Simulation summary

rev-vdW-DF2 predicts that the reaction Ir(cod)(Cp)* → Ir(Cp)* + cod* on Ir(211) precovered with 7.7 NH per nm² (1.82 nm² cell, cod: 1,5-cyclooctadiene) (remark: this method missed its lab check on clean surfaces' barriers; DFT didn't follow the whole path) has an apparent activation barrier, referenced to the gas-phase reactant of 1.39 eV.

LAK on r²SCAN geometries predicts that a Zn atom (bonded to 3 O; to 4 O without the defect; 1.77 Å from the defect) at an O vacancy with one H 3.0 Å away (charge -1; as H on metal; the missing O was bonded to 2 Ga and 1 Zn; the metals nearest to the vacant site are Zn at 1.8 Å, In at 2.0 Å, In at 2.5 Å, Ga at 3.3 Å and Ga at 3.5 Å) in amorphous 2:3:1 indium-gallium-zinc oxide (remark: such values missed their lab check; a learned potential made the glass; metals trap two of the electrons, and in HSE06 such forms are almost never as stable as charge +1; includes a lasting rearrangement of the glass) has a ⁶⁷Zn NQCC (C_Q) of 24.7 MHz.